formula & symmetry & case & method & mean atomic volume [A^3/atom] \\
\hline
trirutile MgBi2O6 & - & +0.5% (001) biaxial strain & r2SCAN & 12.8 \\
CaLaAu2 & Fm-3m, #225 & - & HSE12s+SOC & 25.6 \\
BaSrLa2F10 & C2 & - & r2SCAN+SOC & 15.8 \\
ordered In0.5Al0.5BSb2 & R3m, #160 & - & r2SCAN & 24.9 \\